Calculated properties

LaMgSnF [No. 129] / DFT-r2SCAN / ρ: 5.56 g cm⁻³ / cohesive energy (E_coh): 4.34 eV per atom
Gd3Pt4 [No. 148] / DFT-r2SCAN / ρ: 14.15 g cm⁻³ / E_compound − E_competing phases: 6 meV per atom / cohesive energy (E_coh): 6.20 eV per atom / total DOS at the Fermi energy: 0.36 per eV per atom